{"compound": "MgSc2SnO6", "space_group": "P-3m1", "method": "MACE-MPA-0 (machine-learned potential)", "remark": "doubtful: it relaxed to a cell whose proportions differ from the given one's by over 8%", "c44 [GPa]": 27.03, "Poisson's ratio (Voigt–Reuss–Hill average)": 0.271, "polycrystalline longitudinal sound velocity [km s⁻¹]": 4.718, "transverse elastic wave velocity in the polycrystal [km s⁻¹]": 2.643, "elastic-constant Debye temperature T_D [K]": 368.3}
{"compound": "Co3Hf2Si4", "space_group": "P2_1/c", "method": "r2SCAN meta-GGA", "lattice constant a [Å]": 7.200, "unit cell dimension b [Å]": 6.681, "c-axis lattice parameter [Å]": 5.155, "crystallographic density D_x [g/cc]": 9.167, "mean nearest-neighbour distance [Å]": 2.375, "conventional unit cell angle β [°]": 109.3}
{"compound": "Co4Ir2Pt", "space_group": "Imm2", "method": "OFR2", "remark": "doubtful: it includes the strain energy of another functional's geometry", "enthalpy of formation [eV per atom]": 0.02}
{"compound": "AuCo2Sn4", "space_group": "R-3m", "system": "(0001)-oriented surface, 9.0 Å film", "method": "r2SCAN meta-GGA", "DOS within ~0.2 eV of E_F [states/eV per atom]": 0.493}